{"formula": "Li4CrO(PO4)2", "sg": "P-1, triclinic", "xc": "r2SCAN+U", "other spins edge below the valence band top [eV]": 0.78, "other spins edge above the conduction band bottom [eV]": 1.92}